{"compound": "Mg3ZnSe4", "space_group": "P-43m, cubic", "method": "PBEsol", "E_form [eV/atom]": -1.07}
{"compound": "BaMgAu2", "space_group": "R-3m, rhombohedral", "method": "AM05", "E_form [eV/atom]": -0.60}
{"compound": "Hf6C2O", "space_group": "P-31m, trigonal", "method": "PBEsol", "E_form [eV/atom]": -1.04}
{"compound": "TaNi3", "space_group": "Pm-3n, cubic", "method": "r2SCAN+rVV10", "E_form [eV/atom]": -0.25}
{"compound": "CoNi3Pd2", "space_group": "P2/m, monoclinic", "method": "HSE06", "remark": "doubtful", "E_form [eV/atom]": -0.28}
{"compound": "Cd3HgSe3Te", "space_group": "P3m1, trigonal", "method": "PBEsol", "E_form [eV/atom]": -0.44}
{"compound": "Sr3ZnN2O", "space_group": "P4/mmm, tetragonal", "method": "WC", "E_form [eV/atom]": -1.25}
{"compound": "NbV3Ni8", "space_group": "Immm, orthorhombic", "method": "PBEsol", "remark": "doubtful: it relaxed to a cell whose proportions differ from the given one's by over 8%", "E_form [eV/atom]": -0.22}